Crystal  Functional  Result
Ca₂GeO₄(100) [Pnma] on top of Ca₂SiO₄(100) [Pnma]  r2SCAN+rVV10  work of separation 2.38 J/m²; shortest interatomic distance across the interface 2.39 angstrom; interfacial dipole energy -0.130 eV
RuO₂(100) [P4₂/mnm] on top of Co(0001) [P6₃/mmc]  r2SCAN+rVV10  work of separation 3.05 J/m²; shortest interatomic distance across the interface 1.90 angstrom; contact potential 0.704 eV
CdCN₂(112̄0) [R3̄m] on top of Ba₂MgWO₆(110) [Fm3̄m]  r2SCAN+rVV10  work of separation 0.786 J/m²; shortest interatomic distance across the interface 2.21 angstrom; interfacial dipole energy 0.111 eV
ZnSe(110) [F4̄3m] on top of WS₂(0001) [P6₃/mmc]  r2SCAN+rVV10  work of separation 0.232 J/m²; shortest interatomic distance across the interface 3.42 angstrom; interfacial dipole energy 0.00670 eV